First-principles data

Task: estimate the r²SCAN result for V72AlGe23N24 [Fmm2, no. 42].
Answer: average volume per atom 11.8 Å^3/atom